Computed values

According to DFT-r2SCAN, PtY2 (#12) has a magnetic moment per atom of 0.00 μB per atom. At the DFT-r2SCAN level, GaAg2La3 (#123) shows a magnetic moment per atom of 0.06 μB per atom. According to r2SCAN+rVV10, C8H9F8N4NiSb (#129) has a magnetic moment per atom of 0.00 μB per atom. At the DFT-r2SCAN level, IrPdAcO6 (#163) shows a magnetic moment per atom of 0.00 μB per atom. At the DFT-r2SCAN level, AuCe3S6 (#36) shows a magnetic moment per atom of 0.00 μB per atom. According to DFT-r2SCAN, AuRbCsF6 (#8) has a magnetic moment per atom of 0.00 μB per atom. According to DFT-r2SCAN, Na2BaOsO5 (Immm) has a magnetic moment per atom of 0.00 μB per atom. According to DFT-r2SCAN, ZnTiZr4 (#123) has a magnetic moment per atom of 0.00 μB per atom.